First-principles data

| Crystal | Space group | Case | Theory | Remark | Result |
|---|---|---|---|---|---|
| InGaAlN3 | P3m1 | (11-20) surface, 8.1 Å film | PBEsol | - | ionization potential 5.31 eV |
| Hf$_{3}$TiO$_{8}$ | I$\bar{4}$2m | neutral Hf-site vacancy (8-fold site), supercell size: 24 atoms | PBE | - | computed max. energy gap near E$_{F}$ 2.616 eV; computed occupied-unoccupied gap 0.000 eV |
| NiIn$_{2}$O$_{4}$ spinel | - | - | PET-OMat-S (machine-learned potential) | - | bulk elastic modulus 137 GPa |
| NbTiO$_{4}$(100) surface | I$\bar{4}$m2 | thickness t = 5.9 Å | PBEsol | - | D(E) averaged from about 0.2 eV below to about 0.2 eV above E$_{F}$ 0.374 states/eV per atom; spin polarisation near the Fermi level 7.97 %; maximum spin magnetic moment on a single atom 0.033 μ_B |
| Ta$_{2}$NbC$_{3}$ | C2/m | Ti-on-Nb substitution, 1-in-5 replacement | PBE | - | cell parameter a 5.472 Å; cell parameter along the b axis 9.490 Å; unit cell dimension c 3.162 Å; avg. dopant–NN distance (6 neighbors) 2.218 Å; volumetric strain based on volume per atom -0.589 % |
| GeSi2N4 | Pm | Sb substituting for Ge (site 1 of 2), 1 in 4 | PBE | - | cell parameter a 7.926 Å; cell parameter along the b axis 3.010 Å; unit cell dimension c 7.920 Å; avg. dopant–NN distance (4 neighbors) 2.044 Å; volumetric strain based on volume per atom 3.846 % |
| InAl2P3 | Imm2 | (010) surface, 5.9 Å film | PBE | doubtful: it includes the strain energy of another functional's geometry | surface energy 0.91 J/m^2 |
| α-V$_{2}$O$_{5}$ | Pmmn | two-dimensional structure, 2-layer slab | r2SCAN+rVV10 | - | ionization potential 9.15 eV |